DFT results

hydroxylated wz-ZnO(0001) (5.6 μ-OH nm⁻²), P atom (bonded to 3 H, and to Zn of the surface) of intact adsorbed PH3, coverage 0.92 per nm² | HSE06 ΔSCF on r2SCAN+rVV10 geometries (remark: not checked against measurements; the slab has an unscreened polarization field; a bond of the surface opens) | ΔEB(P 2p3/2) relative to P bound to 3 H in PH3(g): -1.70 eV
bare (010) surface of NiSi (space group Pnma, b < a and b < c), P atom (bonded to 3 Cl, and to 2 Si of the surface) of intact adsorbed PCl3, coverage 0.89 per nm² | r2SCAN ΔSCF on r2SCAN+rVV10 geometries (remark: not checked against measurements; the thin slab distorts; the surface is metastable, as it has a lower form; at best metastable, as a reacted form is lower) | XPS chemical shift of P 2p3/2 vs. P bonded to 3 Cl in PCl3(g) (adsorbate-free surface work function added): -4.17 eV | P 2p3/2 binding-energy shift excluding final-state relaxation, with the pre-adsorption surface work function added (reference: P bonded to 3 Cl in gas-phase PCl3): -0.57 eV | final-state (FS) term of the P 2p3/2 CLS (ref. P bound to 3 Cl in PCl3 gas, adsorbate-free surface WF added): -3.60 eV